DFT results

According to HISS, interstitial F in amorphous InGaZnO4 (at a site where it rests at charge -1 as a fluoride ion, with F bonded to Ga at 2.02 Å, In at 2.22 Å, Zn at 2.29 Å, Fermi level at the conduction band minimum, against ½F2) (remark: a learned potential made the glass; not checked against measurements; one site in one model) has an E_f (q = -1) of -3.28 eV.